Computed values

* dhcp Al in P6_3/mmc, no. 194, neutral point defect Va_Al (site 2 of 2), 36-atom cell, from the pure elements: LAK (remark: doubtful: it includes the strain energy of another functional's geometry) formation energy 0.93 eV
* Bi2OS2, Si substituting for Bi (4-fold site) in a sheet, 1 in 8: HSE03 (remark: doubtful: the k-mesh, or the interpolation on it, may be too coarse) calculated max. energy gap near EF 1.019 eV, net magnetic moment of the simulation cell (spin only) 1 μB, largest atomic spin magnetic moment 0.137 μB
* CsHgSb in P6_3/mmc, no. 194, point defect Ge_Sb, 1 in 8: PBE0 largest atomic spin magnetic moment 0.472 μB
* Zr3TiC4 in Pm-3m, no. 221, point defect B_C (next to 6 Zr), 1 in 16: r²SCAN mean density of states in a window of roughly ±0.4 eV centred on EF 0.166 states/eV per atom
* MnP-type WP(100) surface, 5.8 Å film: PBE surface formation energy 2.18 J/m2
* Hf2SiAs3 in P-4m2, no. 115, point defect Zr_Hf, 12.5% Zr: r²SCAN mean density of states in a window of roughly ±0.4 eV centred on EF 0.281 states/eV per atom
* In3Ga2P3As2(11-20) surface in R3m, no. 160, 6.1 Å film: PBE+D3 electron affinity 4.68 eV
* Mg2ZnO3 in P-6m2, no. 187, point defect Cu_Mg (site 2 of 3), 25% Cu: PBE net magnetic moment of the simulation cell (spin only) 1 μB, largest atomic spin magnetic moment 0.594 μB
* Ga3P3H2 in R3m, no. 160: LDA (remark: doubtful: it includes the strain energy of another functional's geometry) E_f -0.25 eV atom⁻¹
* 3R-WS2 in R3m, no. 160, free-standing 2D crystal, 2 layers: r²SCAN+rVV10 (remark: doubtful) electron affinity 3.92 eV
* rock-salt BaTe(110) surface in Fm-3m, no. 225, 19.7 Å film: PBEsol nearest-neighbor distance averaged over all atoms 3.414 Å, film thickness (nucleus to nucleus) 17.19 Å, closest atom–atom distance 3.347 Å
* MnGe in P213, (001) surface, 6.9 Å film: LDA work function φ 4.57 eV
* AgCuS in Pnma, no. 62, point defect P_S, 1 in 8: r²SCAN substitution energy E_sub 0.60 eV
* Zr2InC MAX phase in P6_3/mmc, no. 194, neutral point defect Va_Zr, 32-atom cell: PBEsol mean density of states in a window of roughly ±0.4 eV centred on EF 0.482 states/eV per atom
* ZrTiPt2Se4Te4, sheet: PBEsol (remark: doubtful) ionization potential 4.70 eV
* Hf2TiVSi8 in Cm: PET-MAD-S 1.6 (machine-learned potential) E_f -0.46 eV atom⁻¹